Simulation summary

Q: What does r2SCAN+rVV10 give for monoclinic Fr4RhO4 [#12]?
A: The electron effective mass along [010] is 1.9 m_e and the effective mass m_n* for electrons 5° away from the c axis is 9.0 m_e.

Task: estimate the r2SCAN meta-GGA result for the 197Au Mössbauer spectrum of B2 YAu.
Answer: quadrupole splitting (QS) at the Au site 0.00 mm/s

Q: What does r2SCAN meta-GGA give for tetragonal ZrNbIr6 [#123]?
A: The unsigned quadrupole coupling constant (QCC) of Nb is 1.74 MHz and the highest Nb NQR frequency is 0.291 MHz.

Q: What does r2SCAN meta-GGA give for tetragonal La2Ni4AuSn3 [#115]?
A: The imaginary dielectric function ε_2 (interband only) at 3 eV is 9.3 and the imaginary dielectric function ε_2 (interband only) at 5 eV is 8.4.

Q: What does r2SCAN meta-GGA give for tetragonal LaScSi [#139]?
A: The occupation n_3p per Si atom is 3.2 and the centre of gravity of the occupied Si 3p states with respect to the Fermi energy is -1.91 eV.

Q: What does r2SCAN+rVV10 give for the 121Sb Mössbauer spectrum of SbAs2 [C2/m]?
A: The isomeric shift of Sb referred to InSb is -3.08 mm/s, the Sb quadrupole coupling constant is 5.78 mm/s, the electric field gradient (EFG) V_zz at antimony nuclei is -13.2 ×10²¹ V/m² and the antimony electric field gradient (EFG) asymmetry parameter is 0.70.

Q: What does r2SCAN+U+rVV10 give for rhombohedral Na6CoBr8 [#166]?
A: The maximum local spin magnetic moment μ_spin within a sphere is 2.70 μ_B.

Q: What does r2SCAN shifted to the HSE06 gap give for rhombohedral Rb2CeW3O12 [#166]?
A: The refractive index at 589 nm (E ⊥ c) is 2.19 and the index of refraction along c at a wavelength of 589 nm is 2.30.

Task: estimate the r2SCAN+rVV10 result for monoclinic BiIn2SnSe4 [#10].
Answer: N(E_F) including spin-orbit coupling 0.32 per eV per atom

Q: What does r2SCAN meta-GGA give for orthorhombic ZrMn2BC [#63]?
A: The electric field gradient (EFG) V_zz at carbon nuclei is -1.57 ×10²¹ V/m² and the carbon electric field gradient (EFG) asymmetry parameter is 0.49.

Task: estimate the r2SCAN+U+rVV10 result for Cs3NaMnCl6 [R-3c].
Answer: mean net atomic charge of Cs from Bader analysis 0.86 e, mean net atomic charge of Na from Bader analysis 0.89 e, mean net atomic charge of Mn from Bader analysis 1.45 e and mean net atomic charge of Cl from Bader analysis -0.82 e

Task: estimate the r2SCAN meta-GGA result for orthorhombic LaScZn10 [#47].
Answer: lightness in the CIE L*a*b* color space 80, color coordinate a* 2, color parameter b* -3 and C* 3

Task: estimate the r2SCAN meta-GGA result for LaMg3Pd2 [P6/mmm].
Answer: imaginary dielectric function ε_2 (interband only) at 0.5 eV 91, imaginary dielectric function ε_2 (interband only) at 0.75 eV 51, imaginary dielectric function ε_2 (interband only) at 1 eV 35, imaginary dielectric function ε_2 (interband only) at 1.25 eV 28, imaginary dielectric function ε_2 (interband only) at 1.5 eV 18 and imaginary dielectric function ε_2 (interband only) at 2 eV 8.6

Task: estimate the r2SCAN meta-GGA result for orthorhombic WNi3Rh2 [#65].
Answer: formation enthalpy -0.07 eV per atom

Q: What does r2SCAN meta-GGA give for tetragonal ZrTiCo [#129]?
A: The Drude plasma energy ħΩ_p is 4.11 eV, the v_F,rms is 3.53 ×10⁵ m/s, the interconnect figure of merit ρλ is 11.3 ×10⁻¹⁶ Ω m², the smallest intraband plasma frequency is 3.48 eV, the maximum plasma frequency is 5.13 eV and the ρ × λ (best axis) is 8.07 ×10⁻¹⁶ Ω m².

Q: What does r2SCAN meta-GGA give for tetragonal Mn6RuRh [#123]?
A: The volume dependence of the magnetic moment, ∂ln m/∂ln V is 0.72 and the bulk modulus −V(∂P/∂V) is 120 GPa.

Task: estimate the r2SCAN meta-GGA result for cubic Y2C (yttrium hypocarbide) [#227].
Answer: shear modulus 37.4 GPa, E-modulus 94.4 GPa, negative ratio of transverse to axial strain 0.26, volumetric mass density 4.56 g cm⁻³, bulk modulus −V(∂P/∂V) 66.1 GPa and elastic anisotropy index Aᵁ 1.1

Q: What does r2SCAN+rVV10 give for monoclinic C5H6CoO4 [#13]?
A: The occupation n_3d per Co atom is 7.2, the Co 3d-band center vs. VBM (occupied states) is -1.78 eV, the occupation n_1s per H atom is 0.7, the H 1s-band center vs. VBM (occupied states) is -5.55 eV, the occupation n_2p per C atom is 2.5 and the C 2p-band center vs. VBM (occupied states) is -5.81 eV.

Task: estimate the r2SCAN meta-GGA result for tetragonal Y3MgIn2 [#123].
Answer: imaginary dielectric function ε_2 (interband only) at 0.5 eV 16, imaginary dielectric function ε_2 (interband only) at 0.75 eV 11, imaginary dielectric function ε_2 (interband only) at 1 eV 26, imaginary dielectric function ε_2 (interband only) at 1.25 eV 39, imaginary dielectric function ε_2 (interband only) at 1.5 eV 34 and imaginary dielectric function ε_2 (interband only) at 2 eV 22

Task: estimate the r2SCAN meta-GGA result for Pd3BiSb2 [Cmcm].
Answer: imaginary dielectric function ε_2 (interband only) at 3 eV 8.3 and imaginary dielectric function ε_2 (interband only) at 5 eV 5.9

Q: What does r2SCAN meta-GGA give for PdCu2Al4 [I4/mmm]?
A: The Pd 4d partial density of states at the Fermi level per eV per Pd atom is 0.11, the Cu 3d partial density of states at the Fermi level per eV per Cu atom is 0.054 and the Al 3p partial density of states at the Fermi level per eV per Al atom is 0.21.

Q: What does r2SCAN meta-GGA give for Hf2NbZn2 [C2/m]?
A: The mean Hf Bader volume is 17.0 Å3, the mean Nb Bader volume is 20.4 Å3 and the mean Zn Bader volume is 17.8 Å3.

Q: What does r2SCAN meta-GGA give for monoclinic Ba2Co5P4 [#12] (remark: metallic, and in good metals electrons carry most of the heat)?
A: The K/μ is 1.64, the longitudinal sound velocity is 5.10 km s⁻¹, the shear wave velocity is 2.96 km s⁻¹, the average speed of sound is 3.28 km s⁻¹, the Debye temperature (Θ_D) is 383 K and the κ_ph,min is 0.94 W/m·K.

Q: What does HSE06 hybrid DFT give for triclinic C10H6F4I2N2S [#2]?
A: The calculated minimum direct energy gap is 3.16 eV, the calculated band gap including spin-orbit coupling is 3.18 eV and the calculated smallest direct gap including spin–orbit coupling (SOC) is 3.18 eV.

Task: estimate the r2SCAN meta-GGA result for orthorhombic Pd5In3 [#65] (remark: metallic, and in good metals electrons carry most of the heat).
Answer: K/μ 3.81, longitudinal sound velocity 4.20 km s⁻¹, shear wave velocity 1.85 km s⁻¹, average speed of sound 2.09 km s⁻¹, Debye temperature (Θ_D) 243 K and κ_ph,min 0.67 W/m·K

Task: estimate the r2SCAN+rVV10 result for trigonal CsSnSbI6 [#149].
Answer: occupation n_5p per Cs atom 6.0, Cs 5p-band center vs. VBM (occupied states) -7.84 eV, occupation n_5s per Sn atom 2.0, Sn 5s-band center vs. VBM (occupied states) -5.05 eV, occupation n_5p per Sn atom 1.7 and occupation n_5s per Sb atom 2.0

Q: What does r2SCAN meta-GGA give for ScPd5Cu2 [Pbam]?
A: The spectral reflectance R(λ) at 450 nm is 56 %, the spectral reflectance R(λ) at 550 nm is 57 %, the spectral reflectance R(λ) at 633 nm is 61 % and the spectral reflectance R(λ) at 650 nm is 62 %.

Q: What does r2SCAN meta-GGA give for monoclinic Mg2Cu2Si [#15]?
A: The occupation n_3d per Cu atom is 9.8, the centre of gravity of the occupied Cu 3d states with respect to the Fermi energy is -3.83 eV, the occupation n_3p per Si atom is 4.0 and the centre of gravity of the occupied Si 3p states with respect to the Fermi energy is -3.71 eV.

Q: What does r2SCAN + spin-orbit coupling give for cubic Rb3HSe [#221]?
A: The spin-orbit split-off energy is 0.31 eV, the magnitude of the valence-band spin splitting is 0.00 meV, the valence-band linear Rashba/Dresselhaus spin-splitting coefficient is 0.00 eV Å, the conduction-band spin splitting Δ_c is 0.00 meV and the k-linear conduction-band spin-splitting coefficient is 0.00 eV Å.

Q: What does r2SCAN+rVV10 give for PdSnBi [F-43m]?
A: The unscreened Drude plasma energy is 6.88 eV, the first (lowest) plasmon energy is 12.42 eV, the plasmonic figure of merit −ε′/ε″ at 633 nm is 0.49, the opaque-surface solar absorptance α_sol is 30 %, the visible transmittance T_vis at a film thickness of 10 nm is 21 % and the average interband ε₂ between 800 and 2500 nm is 30.

Task: estimate the r2SCAN+rVV10 result for rhombohedral RbLuPo2 [#166].
Answer: unsigned quadrupole coupling constant (QCC) of Lu 26.3 MHz, highest Lu NQR frequency 5.63 MHz, electric field gradient (EFG) V_zz at polonium nuclei -1.93 ×10²¹ V/m² and polonium electric field gradient (EFG) asymmetry parameter 0.00

Task: estimate the r2SCAN meta-GGA result for monoclinic Sc3Pd7Si4 [#12].
Answer: average interband ε₂ between 800 and 2500 nm 42